First-principles data

| Formula | Case | Theory | Remark | ¹⁷O hyperfine coupling (A<sub>xx</sub> + A<sub>yy</sub> + A<sub>zz</sub>)/3 [MHz] | Anisotropic part b of the ¹⁷O hyperfine interaction (A∥ = a<sub>iso</sub> + 2b) [MHz] | ¹⁷O NQCC [MHz] | Asymmetry parameter η | Voronoi spin population of the atom [electrons] | s-orbital spin population in the atom's PAW sphere [electrons] |
|---|---|---|---|---|---|---|---|---|---|
| sapphire (aluminum oxide) | Ta substituting for Al, charge -3, spin 1/2, about C1 symmetry, nucleus: O with 3 Al at 1.80 to 2.10 Å and 1 Ta at 2.15 Å, 2.15 Å from the atom with the most spin | HSE06 | this charge is never the stable one | -15.6 | -6.60 | 2.83 | 0.53 | 0.057 | 0.002 |